1. alpha-calcium difluoride: HSEsol computed band gap 9.2 eV; vs experiment: band gap 12.5 eV
2. SrCaGe(10-10) surface (space group P-62m), t_film = 13.9 Å: GGA-PBEsol computed band gap 0.0 eV
3. ScAgCuIn(110) surface (space group F-43m), t_film = 11.5 Å: HSE12 computed band gap 0.0 eV
4. NbW (space group Fd-3m), (111) surface, 18.5 Å film: r²SCAN computed band gap 0.0 eV
5. La2Cu2O5 (space group C2/m): HSE computed band gap 0.0 eV
6. ScRh2Si2 (space group I4/mmm): GGA-PBEsol computed band gap 0.0 eV
7. BaPtGaPbGe (space group Aem2): HSE computed band gap 0.0 eV
8. ScIrCoSn (space group F-43m): GGA-PBEsol computed band gap 0.0 eV